DFT results

P21/c Hf0.5Zr0.5O2 co-doped with 3.12% Ga on the cation sublattice and 1.56% F on the anion sublattice, zero pressure, one Zr16Hf15GaO63F SQS by r²SCAN+rVV10 -> mean Born effective charge on Ga atoms 3.56 e, mean Born effective charge on Hf atoms 5.16 e, mean Born effective charge on Zr atoms 5.24 e, mean Born effective charge on O atoms -2.59 e, mean Born effective charge on F atoms -1.52 e
Pca2₁ Hf0.75Zr0.25O2 with 12.5% Ga on cation sites, compensated by vacancies on 3.12% of O sites, zero pressure, one Hf21Zr7Ga4O62 SQS by r²SCAN+rVV10 -> mean Born effective charge on Ga atoms 3.43 e, mean Born effective charge on Hf atoms 5.14 e, mean Born effective charge on Zr atoms 5.24 e, mean Born effective charge on O atoms -2.55 e